Simulation summary

Within HSE06 + SOC, AlAsSb (93.75% Sb)/InAsSb (31.25% Sb) on InAs(001) is found to have a barrier height for holes going from AlAs0.0625Sb0.9375 to InAs0.6875Sb0.3125 of -0.168 eV and a theoretical band gap E_g of InAs0.6875Sb0.3125 of 0.099 eV. Within HSE06 + SOC, InGaN (12.5% In)/In0.0625Al0.3125Ga0.625N on GaN(10−10) (remark: this method failed a lab check: barrier for holes) is found to have a barrier height for holes going from In0.125Ga0.875N to In0.0625Al0.3125Ga0.625N of 0.298 eV.